AgTmS2 in R-3m, #166 was studied in LDA (VWN), where its calculated energy band gap equals 0.0 eV.

Within LDA, C4HN5 in P21/c, #14 (at 2 GPa) is found to have a calculated energy band gap of 3.7 eV.

Within PBEsol, PtAg2Au2 in Cm, #8 is found to have a calculated energy band gap of 0.0 eV.

GaBr2 in Cm, #8 was studied in optB88-vdW, where its calculated energy band gap equals 2.8 eV.